Q: What does HSE06 + spin-orbit coupling give for the Ge<sub>0.9375</sub>Sn<sub>0.0625</sub>/Hg<sub>0.375</sub>Zn<sub>0.625</sub>S heterojunction on Ge(110)?
A: The hole barrier from the first layer into the second is 1.662 eV, the calculated first layer's gap is 0.482 eV and the calculated second layer's gap is 1.799 eV.

Q: What does r2SCAN+rVV10 with HSE06 band edges give for an InTaO<sub>4</sub> (110) [P2/c]/Gd<sub>2</sub>O<sub>3</sub> (110) [Ia-3] junction (remark: 4f levels left out)?
A: The valence offset (film less substrate) is -0.45 eV and the conduction offset (film less substrate) is -0.48 eV.